We ran DFT (r2SCAN) on AgSbO3 (C2/m) and found that its density of states effective mass for electrons is 0.28 m0, its effective density of states in the conduction band at room temperature is 3.8e+18 per cm³, its energy of the next conduction band above the lowest one is 4.27 eV, its hole effective mass m_h* is 1.4 m0, its hole DOS effective mass is 3.9 m0 and its effective density of states in the valence band at room temperature is 2e+20 per cm³.